NiTi [R-3m] | DFT-LDA | average DOS within approximately ±0.2 eV of the Fermi level: 1.183 states/eV per atom | mean magnitude of the group velocity on the Fermi surface: 2.921 10⁵ m/s | total energy with respect to the CsCl structure type: 254.6 meV per atom